Computed values

| Compound | Space group | Functional | Remark | Excess enthalpy over a mechanical mixture of P21/m PdTeI2 and P21/m PdTeBr2 [meV atom⁻¹] |
|---|---|---|---|---|
| Pd2Te2IBr3 | Pm | r2SCAN+D3(BJ) | doubtful: the cell and its end members may not have kept one structure | 2.113 |